PBEsol gives the band of the antisymmetric deformation of SiH3 bonded to Ge (2 modes per cell) at the reacting site after the step SiH4(g) → SiH3* + H* (at the two atoms of one dimer (bare Ge and bare Ge)) on Si(001)-(2×1) surface terminated with hydrogen except at the reaction site (computational cell 2.4 nm² in area) (remark: the product may have lower forms) an ω_harm (intensity-weighted mean) of 888 1/cm.